Calculated properties

| crystal | space group | case | functional | remark | result |
|---|---|---|---|---|---|
| Ta$_{4}$Nb$_{2}$N$_{3}$ | C2/m | - | DFT-PBEsol | - | density of states within about 0.2 eV of the Fermi level 0.365 states/eV per atom |
| ZrTiPb2 | Pmma | +2% uniaxial strain along [100] | LAK | - | density of states within about 0.2 eV of the Fermi level 0.386 states/eV per atom |
| Sc$_{2}$AgTiN$_{4}$ | P$\bar{6}$m2 | -1.5% (0001) biaxial strain, out-of-plane dimension fixed | DFT-PBEsol | - | density of states within about 0.2 eV of the Fermi level 0.173 states/eV per atom; energy relative to the unstrained cell 8.396 meV/atom; mean in-plane stress, positive in tension -6.799 GPa |
| AgNS$_{2}$ | Imm2 | P = 8 GPa | PBE+D3(BJ) | - | density of states within about 0.2 eV of the Fermi level 0.503 states/eV per atom; mean Fermi velocity 4.029 10⁵ m/s |
| AgGaSeTe | P4mm | cell parameters taken from NaGaSeTe | SCAN | - | density of states within about 0.2 eV of the Fermi level 0.353 states/eV per atom; mean Fermi velocity 7.279 10⁵ m/s |
| NbMoS$_{2}$Se$_{2}$ | P$\bar{6}$m2 | - | r2SCAN+D3(BJ) | - | density of states within about 0.2 eV of the Fermi level 0.531 states/eV per atom |
| PtIn$_{4}$ | Im$\bar{3}$m | - | DFT-r2SCAN | doubtful | density of states within about 0.2 eV of the Fermi level 0.507 states/eV per atom |
| Sn$_{2}$CGe | P3m1 | - | PBE+D3 | doubtful | density of states within about 0.2 eV of the Fermi level 0.209 states/eV per atom |
| SnSb$_{2}$Se$_{2}$Te$_{2}$ | R$\bar{3}$m | -1.6% (0001) biaxial strain | DFT-PBEsol | - | density of states within about 0.2 eV of the Fermi level 0.240 states/eV per atom; energy relative to the unstrained cell 2.210 meV/atom; mean in-plane stress, positive in tension -0.752 GPa |
| ordered AgCuSe$_{0.5}$Te$_{0.5}$ | P4mm | - | DFT-r2SCAN | - | density of states within about 0.2 eV of the Fermi level 0.067 states/eV per atom |
| In$_{3}$AlNSb$_{3}$ | Pmm2 | - | DFT-PBE | - | density of states within about 0.2 eV of the Fermi level 0.207 states/eV per atom |
| W2IrCo5 | Amm2 | - | DFT (LDA) | - | density of states within about 0.2 eV of the Fermi level 0.921 states/eV per atom; largest spin moment on one atom 0.001 μB |
| VNbO$_{4}$ | P$\bar{4}$m2 | - | DFT (LDA) | - | density of states within about 0.2 eV of the Fermi level 0.441 states/eV per atom; spin polarisation near the Fermi level 82.20 %; largest spin moment on one atom 1.502 μB |
| Hf$_{4}$Zr$_{3}$Sn | Pmm2 | -1% axial strain in the [010] direction | DFT-PBEsol | - | density of states within about 0.2 eV of the Fermi level 0.890 states/eV per atom; energy relative to the unstrained cell 0.844 meV/atom; uniaxial stress, positive in tension -1.501 GPa |
| titanium (Ti) | P6/mmm | P = 12 GPa | vdW-DF | - | density of states within about 0.2 eV of the Fermi level 0.964 states/eV per atom |
| Bi$_{2}$P$_{2}$Te$_{3}$ | R$\bar{3}$m | - | DFT-PBEsol | doubtful | density of states within about 0.2 eV of the Fermi level 0.157 states/eV per atom |